{"compound": "Co7Ni2Ir", "space_group": "C2/m", "method": "DFT-r2SCAN", "computed band gap [eV]": 0.00}
{"compound": "Mg2InMoO6", "space_group": "P1", "method": "DFT-HSE06", "computed band gap [eV]": 1.65}
{"compound": "CuHgSCl", "space_group": "Pbam", "method": "DFT-HSE06", "computed band gap [eV]": 1.77, "expt.": "CuHgSCl (orthorhombic): band gap = 1.52 eV (298 K)"}
{"compound": "RbKZrBr6", "space_group": "P-31c", "method": "DFT-HSE06", "computed band gap [eV]": 4.06}
{"compound": "NiPdAu2O4", "space_group": "C2/m", "method": "DFT-HSE06", "computed band gap [eV]": 0.37}
{"compound": "Li2AgRuF8", "space_group": "Cmmm", "method": "DFT-r2SCAN", "computed band gap [eV]": 0.30}
{"compound": "CsK4CuSb2", "space_group": "R-3m", "method": "DFT-HSE06", "computed band gap [eV]": 1.57}
{"compound": "Fe3B7O14", "space_group": "Cc", "method": "DFT-HSE06", "computed band gap [eV]": 1.61}